Simulation summary

We ran PBEsol on a neutral H interstitial in wurtzite CdTe (P63mc) (36-atom cell, Te-rich) (remark: doubtful) and found that its formation energy is 1.6 eV. When Pt2RuNiSi4 (Pm, no. 6) is calculated with PBEsol, the density of states within about 0.4 eV of the Fermi level is 0.324 states/eV per atom. When ordered NbS0.75SeTe0.25 (Cm, no. 8) is calculated with rev-vdW-DF2, the volume is 22 Å³/atom. When the point defect Al(Si) (site 2 of 3) in ordered Ge1.5Si1.5N4 (Pm, no. 6) (1-in-6 replacement) is calculated with PBE (remark: doubtful: the moment doesn't fit the electron count, so bands are partly filled on this k-mesh), the net spin moment of the cell is 0.506 μB and the largest spin moment on one atom is 0.216 μB. When CoPdSi2 (P21, no. 4) is calculated with PW91, the calculated band gap is 0.0 eV. We ran WC on the (100) surface of CoFe (Cmmm) (5.6 Å film) and found that its net magnetic moment is 2.3 μB/atom. When Ba3PbS4O12 (Pm, no. 6) is calculated with PBEsol, the mean distance from Pb to its 9 nearest neighbours is 2.797 Å and the mean distance from Ba to its 9 nearest neighbours is 2.835 Å. We ran PBE+D3(BJ) on GeSiN2O(100) (P21, no. 4) (9.6 Å thick) and found that its electron affinity is 3.9 eV.